Computed values

r2SCAN run on SrAl3In (I4/mmm, #139), statistically disordered mixed crystal finished: mean nearest neighbour distances (Al–Al) = 2.69 Å, mean nearest neighbour distances (Al–In) = 2.79 Å, mean nearest neighbour distances (In–In) = 2.89 Å
r2SCAN run on Y0.067In0.933N (P63mc, #186), statistically disordered mixed crystal finished: mean nearest neighbour distances (In–N) = 2.17 Å, mean nearest neighbour distances (Y–N) = 2.24 Å
r2SCAN run on Ca0.1Ba0.9WO4 (I41/a, #88), statistically disordered mixed crystal finished: mean nearest neighbour distances (Ba–O) = 2.76 Å, mean nearest neighbour distances (Ca–O) = 2.57 Å
r2SCAN run on Fe0.5Al3.5C3 (R-3m, #166), statistically disordered mixed crystal finished: mean nearest neighbour distances (Al–C) = 2.05 Å, mean nearest neighbour distances (Fe–C) = 2.07 Å
r2SCAN run on Lu2Ti0.7Sn1.3O7 (Fd-3m, #227), statistically disordered mixed crystal finished: mean nearest neighbour distances (Ti–O) = 1.96 Å, mean nearest neighbour distances (Sn–O) = 2.04 Å
r2SCAN run on Nb0.25V0.75Pt2 (Immm, #71), statistically disordered mixed crystal finished: mean nearest neighbour distances (V–V) = 2.70 Å, mean nearest neighbour distances (V–Nb) = 2.82 Å, mean nearest neighbour distances (V–Pt) = 2.75 Å, mean nearest neighbour distances (Nb–Nb) = 2.90 Å, mean nearest neighbour distances (Nb–Pt) = 2.77 Å
r2SCAN run on Mg0.133Zn0.867O (P63mc, #186), statistically disordered mixed crystal finished: mean nearest neighbour distances (Zn–O) = 1.97 Å, mean nearest neighbour distances (Mg–O) = 1.96 Å
r2SCAN run on Au0.238Pt0.762Al2 (Fm-3m), random alloy finished: mean nearest neighbour distances (Au–Al) = 2.61 Å, mean nearest neighbour distances (Pt–Al) = 2.55 Å